Simulation summary

Th-Sc-Pb-Bi compound Th$_{3}$ScPb$_{3}$Bi (#160)
functional: r2SCAN meta-GGA
formation enthalpy: -0.5 eV/atom

sodium tetrahydroborate (#137), gap: G0W0
functional: the Bethe-Salpeter equation (on r2SCAN's bands)
E$_{b}$^BSE (lowest singlet exciton): 1.370 eV
E(first bright exciton) − E(S$_{1}$): 232 meV
energy of the first non-dark singlet exciton relative to the lowest singlet: 232 meV
total oscillator strength of the first bright excitonic transition: 13.82 per nm³
lowest bright exciton oscillator strength for optimally polarised light: 20.7 per nm³
exciton singlet–triplet splitting: 432.7 meV

CaPb2As2 (R-3m)
functional: r2SCAN+rVV10
atomic volume: 28 Å^3/atom

LiZrP (lithium zirconium phosphide) (#194)
functional: r2SCAN meta-GGA
mass per unit volume: 4.81 g/cm3
cohesion energy: 4.49 eV/atom
density of states at the Fermi level: 0.313 per eV per atom

CsRh2As2 (I4/mmm), wavelength: 633, thickness: 10
functional: r2SCAN+rVV10
C*$_{ab}$: 5
solar absorptance of a flat surface: 62 %
visible light transmittance of a film 10 nm thick: 34 %
width of the photon-energy interval showing hyperbolic behaviour: 0.08 eV
reflectance contrast between polarisations at 633 nm: 7 points

NiPdSb$_{2}$ (nickel palladium antimonide) (#164)
functional: r2SCAN meta-GGA
solar absorptance of a flat surface: 34 %
LSPR quality factor −ε′/ε″ (λ = 350 nm): 0.09
power reflection coefficient at 350 nm: 47 %
visible light transmittance of a film 10 nm thick: 28 %
reflectance contrast between polarisations at 350 nm: 9 points

I1 In1 Te1 (#14)
functional: derived from a calculation of effective masses (r2SCAN on HSE06+D3's structure, without spin-orbit coupling)
mean in-plane m$_{e}$* (r²SCAN): 0.70 m_e

WReAl (P4/nmm)
functional: r2SCAN meta-GGA
formation enthalpy: -0.3 eV/atom